crystal; space group; system; functional; result
Pt5Ni7; C2/m; Cu substituting for Ni (site 2 of 3), 1 in 21; HSEsol; "near-Fermi-level density of states (DOS, window half-width ≈ 0.4 eV) 0.303 states/eV per atom; spin polarization near EF -24.90 %; total spin moment ms of the cell 24.36 μB; highest spin magnetic moment among all atomic sites 1.196 μB"
Al2 B1 Ir6(1 1 1) slab; Fm-3m; 9.1 Å film; vdW-DF-cx; work function φ 5.15 eV
N2 V2 W1 Zr1; Pmma; -; r²SCAN+SOC; calculated VBM–CBM gap 0.00 eV
Cd1 P1 S1 Se2; C2/m; freestanding sheet, 1 layer; rVV10; ionization potential 5.86 eV